First-principles data

formula & space group & case & functional & remark & charge-state transition level (-2/-1) referenced to the VBM [eV] & charge-state transition level (-2/-1) under the CBM [eV] \\
\hline
monoclinic InGaZnO4 (indium gallium zinc oxide) & P2/m, monoclinic & Li_{Zn}–Va_{In} pair, ordered cation arrangement, at the In site with 6 O nearest neighbours, mean distance 2.19 Å, net magnetization 1 μB in charge state -1 and 2 μB in charge state -2, metastable structure in charge state -1 & r2SCAN meta-GGA & may be a broken-symmetry spin state; one charge is never the lowest (negative U); this method missed its lab check & 0.33 & 1.46 \\